DFT results

the (20-25)[1-210] symmetric tilt grain boundary in hcp Ti
functional: DFT-r2SCAN
remark: not checked against measurements; r2SCAN puts another bulk phase lower; may depend on the cell's size
reversible work of separation into plain, relaxed crystal faces: 3.50 J m-2